Computed values

Calculations on an O atom (bonded to 2 Ga and 1 Zn; 2.45 Å from the defect) at an O vacancy holding one H (charge +1; as H on metal; the missing O was bonded to 2 Ga and 2 Zn; nearest metals Zn at 1.7 Å, Ga at 1.7 Å, Ga at 2.3 Å, Zn at 2.6 Å and Zn at 3.6 Å) in amorphous InGaZnO4 with LAK on r2SCAN geometries (remark: such values missed their lab check; a learned potential made the glass) yield a quadrupole coupling C_Q of ¹⁷O of 3.63 MHz.